Calculated properties

| crystal | system | method | remark | activation energy relative to the separately adsorbed reactants [eV] |
|---|---|---|---|---|
| reaction CoCp2* + H* → Co(Cp)* + CpH* on Co/Si-terminated CoSi(100) | - | optB88-vdW//rev-vdW-DF2 | the same calculation in rev-vdW-DF2 missed its lab check; the path may rise further; only an estimate, as no saddle converged | 1.68 |
| reaction TiHBr3* + H* → TiBr3* + H2* on Al-terminated Al3Ti(110) | - | r2SCAN+rVV10//rev-vdW-DF2 | the same calculation in rev-vdW-DF2 missed its lab check; the saddle is only one stage's, and another may be higher; DFT didn't follow the whole path | 0.91 |
| reaction Si2H6* + Cl* → SiH3SiH2* + HCl* on Si-terminated TaSi2(10-12) | - | rev-vdW-DF2 | this method missed its lab check; an adsorbate has partly split; a lower path, on which other bonds change too, may exist | 2.11 |
| surface reaction CCHCHCCCHO* + O* ⟶ CCHCHCCCO* + OH* on the Mo(111) slab | - | rev-vdW-DF2 | this method missed its lab check | 1.35 |
| reaction Co(EtCp)* + H* → Co* + EtCpH* on Co(0001) | EtCpH: 1-ethylcyclopentadiene | optB88-vdW//rev-vdW-DF2 | the same calculation in rev-vdW-DF2 missed its lab check; only an estimate, as no saddle converged | 2.12 |
| reaction Rh(EtCp)(cod)* + H* → Rh(cod)* + EtCpH* on Rh(111) | EtCpH: 1-ethylcyclopentadiene, cod: 1,5-cyclooctadiene | RPBE//rev-vdW-DF2 | only an estimate, as no saddle converged; further bonds break past the saddle | 0.75 |
| surface reaction Ti(NH)Br3* + H* ⟶ Ti(NH)Br2* + HBr* on the N/Ti-terminated TiN(100) slab | - | RPBE//rev-vdW-DF2 | freeing the products takes more than this barrier; a reactant or product has no intact minimum | 1.82 |
| surface reaction RuCl4(ads) + Si(CH3)3(ads) → RuCl3(ads) + SiCl(CH3)3(ads) on Ru(0001) | - | RPBE//rev-vdW-DF2 | close to its periodic image, so may depend on the cell's size; the barrier may be too low, as DFT didn't follow the whole path; only an estimate, as no saddle converged | 2.30 |
| the reaction Me-amd* + CH3CH2OH* → HMe-amd* + CH3CH2O* on Cu(111) | HMe-amd: N,N'-dimethylacetamidine, Me-amd: N,N'-dimethylacetamidinate | rev-vdW-DF2 | this method missed its lab check | 0.00 |
| the reaction H2O* + Cl* → HCl* + OH* on Ru/Si-terminated CsCl-type RuSi(110) | - | rev-vdW-DF2 | this method missed its lab check | 0.59 |
| the reaction Al(CH3)2Cl* + IrF6* → Al(CH3)2ClF* + IrF5* on Al/Ir-terminated IrAl(110) | - | optB88-vdW//rev-vdW-DF2 | the same calculation in rev-vdW-DF2 missed its lab check; the surface itself rearranges; further bonds break past the saddle | 0.45 |
| surface reaction C2H4* + O* ⟶ CH2CH* + OH* on the Pt(111) slab | - | rev-vdW-DF2 | this method missed its lab check | 1.39 |